We ran r2SCAN meta-GGA on a (11$\bar{2}$0) slab of GeHfO$_{3}$ (#160) (slab thickness = 8.6 Å) and found that its calculated min. direct gap is 3.457 eV. When In$_{3}$Pt$_{12}$Mo (#123) is calculated with r2SCAN meta-GGA, the unit-cell edge length a is 3.991 angstrom and the unit-cell edge length c is 16.01 angstrom. When a sheet of NbSe$_{2}$IBr (#2) (N = 4 layers) is calculated with HSE12s, the ionization potential (IP) is 5.7 eV. We ran optB88-vdW on the (100) surface of Ca2Pt2Pd2P3 (I-4m2) (6.1 Å film) (remark: doubtful: it includes the strain energy of another functional's geometry) and found that its surface energy σ is 1.4 J m-2. When an Au$_\text{Cu}$ center in CuBa$_{2}$HgO$_{4}$ (#123) (1 out of 4) is calculated with r2SCAN meta-GGA (remark: doubtful: two programs disagree under PBEsol), the substitutional energy is 1.8 eV. When Pt$_{2}$Pd$_{6}$Rh (#71) is calculated with r²SCAN+SOC, the density of states N(E) averaged over approximately E$_{F}$ ± 0.4 eV is 1.588 states/eV per atom and the mixing enthalpy with respect to I4/mmm RhPt$_{8}$ and I4/mmm RhPd$_{8}$ is -17.36 meV/atom. When a Co$_\text{Ta}^{×}$ center in CoTa$_{2}$Ti$_{2}$ (#139) (25 atoms/cell) is calculated with BEEF-vdW (remark: doubtful: the average over energy may be far from the value at the Fermi level itself, and can even change the other way), the density of states N(E) averaged over approximately E$_{F}$ ± 0.4 eV is 1.050 states/eV per atom. When W substituting for Ge in Gd2GeO5 (P21/c) (1 in 4) is calculated with DFT (PBEsol), the substitutional energy is 1.4 eV. When Sn substituting for In (next to 1 N) in In3AlN2As2 (Cm) (1 in 12) is calculated with HSE06 hybrid DFT, the density of states N(E) averaged over approximately E$_{F}$ ± 0.4 eV is 0.070 states/eV per atom. When AuUCsSe$_{3}$ (#63) is calculated with MACE-MPA-0 (machine-learned potential), the atomic volume is 31 Å³ per atom. We ran optB88-vdW on SnTiHf (#194) and found that its calculated electronic band gap is 0.0 eV. We ran PBE0@PBE on the (110) surface of zinc-blende AlAs (F-43m) (6.0 Å film) and found that its calculated min. direct gap is 1.909 eV. Experiment gives bulk AlAs (zincblende, F-43m) a smallest direct gap of 3.14 eV (300 K, transmission). When a Ca$_\text{i}^{×}$ center in CuMgCa (#57) (24 atoms/cell) is calculated with r2SCAN meta-GGA, the density of states N(E) averaged over approximately E$_{F}$ ± 0.4 eV is 0.498 states/eV per atom. We ran HSE06 hybrid DFT on a neutral H interstitial in Nb2MoGa2 (P4/mbm) (30-atom cell) and found that its density of states N(E) averaged over approximately E$_{F}$ ± 0.4 eV is 0.333 states/eV per atom. When a Nb$_\text{Ti}$ center in CoCrTi$_{2}$ (#225) (1 out of 16) is calculated with MACE-MPA-0 (machine-learned potential), the substitutional energy is 0.3 eV. We ran SOGGA on Ba2Sr2TiCoO8 (Amm2) and found that its spin polarization P close to the Fermi level is -67.90 % and its largest single-site spin moment (m$_{max}$) is 0.675 Bohr magnetons.